When Ru on Zn's site in MgZn3Se4 (P-43m) (an ordered alloy) is calculated with DFT-r2SCAN, the nearest-neighbour Ru–Se distance, charge state +2 is 2.38 angstrom, the off-center displacement of Ru (charge state +2) is 0.02 angstrom, the nearest-neighbour Ru–Se distance, charge state +1 is 2.43 angstrom, the off-center displacement of Ru (charge state +1) is 0.08 angstrom, the nearest-neighbour Ru–Se distance, charge state 0 is 2.56 angstrom and the off-center displacement of Ru (charge state 0) is 0.01 angstrom.
When the Ru$_{i}$ defect in B1 lead selenide is calculated with r2SCAN+rVV10 (remark: this charge state isn't settled), the nearest-neighbour Ru–Se distance, charge state +3 is 2.50 angstrom, the nearest-neighbour Ru–Se distance, charge state +2 is 2.54 angstrom and the nearest-neighbour Ru–Se distance, charge state +1 is 2.54 angstrom.
When the Ru$_{Zn}$ defect in cubic Mg1 Se8 Zn7 (F$\bar{4}$3m) (chemically ordered alloy, 4b site, 4 Se neighbors, mean bond length 2.47 Å) is calculated with DFT-r2SCAN, the nearest-neighbour Ru–Se distance, charge state +2 is 2.39 angstrom, the off-center displacement of Ru (charge state +2) is 0.04 angstrom, the nearest-neighbour Ru–Se distance, charge state +1 is 2.43 angstrom, the off-center displacement of Ru (charge state +1) is 0.05 angstrom, the nearest-neighbour Ru–Se distance, charge state -1 is 2.54 angstrom and the off-center displacement of Ru (charge state -1) is 0.01 angstrom.